First-principles data

With MS0, we obtain for Au₆AgIn₃ (P2₁/m) (remark: doubtful: it includes the strain energy of another functional's geometry) a formation energy of -0.2 eV/atom.
Calculations on Cu₂SnGeO₆ (Pmm2) with r2SCAN+D3(BJ) yield a formation energy of -1.2 eV/atom.
With PET-OMat-S (machine-learned potential), we obtain for Sc₃Zn₄Al₂ (C2/m) a formation energy of -0.4 eV/atom.
With PET-OMAD-S (machine-learned potential), we obtain for Mo₁₀CuRhAl₄ (I4̄2m) a formation energy of -0.1 eV/atom.
With optB86b-vdW, we obtain for Ba₃Sr₃Ir₃Al₂Ga (Cm) (remark: doubtful: it includes the strain energy of another functional's geometry) a formation energy of -0.4 eV/atom.
With GGA-PBEsol, we obtain for theta-Al₂O₃ (C2/m) a formation energy of -3.1 eV/atom. Experimentally, Al2O3 (rhombohedral, R-3c) has a formation enthalpy of -1675.7 kJ/mol (298 K).
Calculations on Rb3TlTa2S2Br10 (Pmm2) with TPSS (remark: doubtful: it includes the strain energy of another functional's geometry) yield a formation energy of -1.3 eV/atom.
With WC, we obtain for Zn₂GeSi₂O₈ (C2/m) (remark: doubtful: it includes the strain energy of another functional's geometry) a formation energy of -2.0 eV/atom.
Calculations on Sn₅Pb₃Se₈ (Cm) with PET-OMat-S (machine-learned potential) (remark: doubtful: it includes the strain energy of another functional's geometry) yield a formation energy of -0.5 eV/atom.
Calculations on CaIrPtSi₂ (P4/nmm) with r²SCAN yield a formation energy of -1.0 eV/atom.
With rVV10, we obtain for an atomically thin sheet of VPdTe₄ (Cm) (1L) a formation energy of -0.1 eV/atom.
With WC, we obtain for MgAg₃ZnGa (P2₁/m) (remark: doubtful: it includes the strain energy of another functional's geometry) a formation energy of -0.1 eV/atom.